DFT (r2SCAN) predicts that orthorhombic AlSiZr (Cmcm) has an enthalpy of formation of -0.61 eV per atom. DFT (r2SCAN) gives TaFePd14 (P4/mmm) an enthalpy of formation of -0.20 eV per atom. DFT (r2SCAN) gives rhombohedral BaCuIrNi (R3m) an enthalpy of formation of -0.12 eV per atom. r2SCAN+rVV10 gives monoclinic Br3PPd (C2/m) an enthalpy of formation of -0.43 eV per atom.